First-principles data

Within r²SCAN ΔSCF, a defect pair of a substitutional Ca impurity at the Al site and a substitutional F impurity at the O site (Ca(Al)–F(O)) in alpha-aluminum(III) oxide (charge 0, atom: Ca with 5 O at 2.06 to 2.28 Å and 1 F at 2.09 Å, part of the defect) (remark: such values missed their lab check, which had only other elements) is found to have a core-level Ca 2p binding-energy shift (relative to Ca on Al's site at charge -1) of 0.99 eV, an initial-state part of the Ca 2p shift (relative to Ca on Al's site at charge -1) of 0.95 eV and a final-state (screening) part of the Ca 2p shift (relative to Ca on Al's site at charge -1) of 0.04 eV.